gas-phase intermediate of the ligand exchange IrF₆ + Al(N(CH₃)₂)3 → Ir(N(CH₃)₂)F₅ + Al(N(CH₃)₂)2F, quartet, whose only reacting bonds are the old Al-N and the new Al-F by PBE0-D3(BJ)//ωB97X-D3(BJ) (remark: not checked against measurements; spin-contaminated; strong spin-orbit coupling is left out) → H(298 K) − ΣH(free reactants, 298 K) -402.4 kJ/mol
the product complex of the gas-phase ligand exchange Pt(CH3)2(cod) + SiCl4 → Pt(CH3)(cod)Cl + SiCl3CH3, singlet; cod: 1,5-cyclooctadiene by PBE0-D3(BJ)//ωB97X-D3(BJ) (remark: not checked against measurements) → H(298 K) − ΣH(free reactants, 298 K) -85.4 kJ/mol
gas-phase RuOF₄ + AlH(CH₃)₂ ligand-exchange product complex before dissociation into RuH(O)F₃ and Al(CH₃)₂F, singlet by PBE0-D3(BJ)//ωB97X-D3(BJ) (remark: not checked against measurements) → H(298 K) − ΣH(free reactants, 298 K) -331.3 kJ/mol
precursor complex for gas-phase oxidative addition, Rh(Me-amd)(CO)₂ + HF → RhH(Me-amd)F(CO)₂, singlet; Me-amd: N,N'-dimethylacetamidinate by r²SCAN-D4//ωB97X-D3(BJ) (remark: not checked against measurements) → H(298 K) − ΣH(free reactants, 298 K) -41.2 kJ/mol
the reactant complex of the gas-phase ligand exchange Si(OCH3)4 + AlCl3 → SiCl(OCH3)3 + Al(CH3O)Cl2, singlet by PW6B95-D3(BJ)//ωB97X-D3(BJ) (remark: not checked against measurements) → H(298 K) − ΣH(free reactants, 298 K) -137.5 kJ/mol
the product complex of the gas-phase abstraction Cu(iPr-amd) + O → Cu(CH3CH(CH3)NC(CH3)NC(CH3)CH3) + OH, triplet; iPr-amd: N,N'-diisopropylacetamidinate by PW6B95-D3(BJ)//ωB97X-D3(BJ) (remark: not checked against measurements) → H(298 K) − ΣH(free reactants, 298 K) -359.2 kJ/mol
the product complex of the gas-phase abstraction MoCl4 + GeH3 → MoCl3 + GeH3Cl, quartet by ωB97M-V//ωB97X-D3(BJ) (remark: not checked against measurements) → H(298 K) − ΣH(free reactants, 298 K) -115.5 kJ/mol
the reactant complex of the gas-phase protolysis ZrCl4 + (CH3)2NNH2 → Zr(CH3N(CH3)NH)Cl3 + HCl, singlet by r²SCAN-D4//ωB97X-D3(BJ) (remark: not checked against measurements) → H(298 K) − ΣH(free reactants, 298 K) -100.8 kJ/mol
initial complex of NiHCl with SiH₄ on the gas-phase ligand-exchange pathway to NiH₂ + SiH₃Cl, triplet by r²SCAN-D4//ωB97X-D3(BJ) (remark: not checked against measurements) → H(298 K) − ΣH(free reactants, 298 K) -50.0 kJ/mol
gas-phase WBr₅ + Al(C₂H₅)₃ ligand-exchange product complex before dissociation into W(C₂H₅)Br₄ and Al(C₂H₅)₂Br, doublet by PBE0-D3(BJ)//ωB97X-D3(BJ) (remark: not checked against measurements; strong spin-orbit coupling is left out) → H(298 K) − ΣH(free reactants, 298 K) -167.0 kJ/mol
the reactant complex of the gas-phase protolysis NbH3Cp2 + HI → NbH3CpI + CpH, singlet by r²SCAN-D4//ωB97X-D3(BJ) (remark: not checked against measurements) → H(298 K) − ΣH(free reactants, 298 K) -31.0 kJ/mol
gas-phase oxidative-addition intermediate (reactants Ni(CO)₃ + PH₃, product NiH(PH₂)(CO)₃), singlet, with both the old and the new bonds by PW6B95-D3(BJ)//ωB97X-D3(BJ) (remark: not checked against measurements) → H(298 K) − ΣH(free reactants, 298 K) -12.8 kJ/mol
initial complex of NbF₅ with SiCl(CH₃)₃ on the gas-phase ligand-exchange pathway to NbClF₄ + SiF(CH₃)₃, singlet by r²SCAN-D4//ωB97X-D3(BJ) (remark: not checked against measurements) → H(298 K) − ΣH(free reactants, 298 K) -40.3 kJ/mol
the product complex of the gas-phase protolysis Nb(N(CH3)2)5 + HI → Nb(N(CH3)2)4I + HN(CH3)2, singlet by r²SCAN-D4//ωB97X-D3(BJ) (remark: not checked against measurements) → H(298 K) − ΣH(free reactants, 298 K) -134.8 kJ/mol
reactant complex of the gas-phase oxidative addition Cu(acac) + NH3 → CuH(acac)(NH2), singlet; acac: acetylacetonate by PBE0-D3(BJ)//ωB97X-D3(BJ) (remark: not checked against measurements) → H(298 K) − ΣH(free reactants, 298 K) -111.1 kJ/mol
gas-phase GeH₄ + Al(CH₃)₂Cl ligand-exchange product complex before dissociation into GeH₃Cl and AlH(CH₃)₂, singlet by PW6B95-D3(BJ)//ωB97X-D3(BJ) (remark: not checked against measurements) → H(298 K) − ΣH(free reactants, 298 K) 66.7 kJ/mol
product complex of the gas-phase ligand exchange AlH(C2H5)2 + AlH3 → AlH2(C2H5) + AlH2(C2H5), singlet by PBE0-D3(BJ)//ωB97X-D3(BJ) (remark: not checked against measurements) → H(298 K) − ΣH(free reactants, 298 K) -156.3 kJ/mol
the reactant complex of the gas-phase protolysis ScBr3 + H2O2 → Sc(OOH)Br2 + HBr, singlet by r²SCAN-D4//ωB97X-D3(BJ) (remark: not checked against measurements) → H(298 K) − ΣH(free reactants, 298 K) -116.2 kJ/mol
intermediate formed when Zr(CH₃)₂Cl₂ undergoes gas-phase ligand exchange with Al(CH₃)₃ to yield Zr(CH₃)₃Cl and Al(CH₃)₂Cl, singlet, with both the old and the new bonds by PBE0-D3(BJ)//ωB97X-D3(BJ) (remark: not checked against measurements) → H(298 K) − ΣH(free reactants, 298 K) -56.2 kJ/mol
gas-phase Ta(CH₃)₃Br₂ + Al(CH₃)₃ ligand-exchange product complex before dissociation into Ta(CH₃)₄Br and Al(CH₃)₂Br, singlet by r²SCAN-D4//ωB97X-D3(BJ) (remark: not checked against measurements) → H(298 K) − ΣH(free reactants, 298 K) -54.4 kJ/mol
product complex for the gas-phase protonolysis reaction PtF₆ + PH₃ → Pt(PH₂)F₅ + HF, triplet by PBE0-D3(BJ)//ωB97X-D3(BJ) (remark: not checked against measurements; strong spin-orbit coupling is left out) → H(298 K) − ΣH(free reactants, 298 K) -268.6 kJ/mol
initial complex of InHF₂ with AlH₃ on the gas-phase ligand-exchange pathway to InH₂F + AlH₂F, singlet by PW6B95-D3(BJ)//ωB97X-D3(BJ) (remark: not checked against measurements) → H(298 K) − ΣH(free reactants, 298 K) -72.3 kJ/mol
product complex of the gas-phase ligand exchange Ta((CH3)3CN)(N(CH3)2)3 + BCl3 → Ta((CH3)3CN)(N(CH3)2)2Cl + BCl2N(CH3)2, singlet by PW6B95-D3(BJ)//ωB97X-D3(BJ) (remark: not checked against measurements) → H(298 K) − ΣH(free reactants, 298 K) -266.1 kJ/mol
the product complex of the gas-phase ligand exchange PtCl2(CO)2 + Al(C2H5)3 → Pt(C2H5)Cl(CO)2 + Al(C2H5)2Cl, singlet by PBE0-D3(BJ)//ωB97X-D3(BJ) (remark: not checked against measurements) → H(298 K) − ΣH(free reactants, 298 K) -199.0 kJ/mol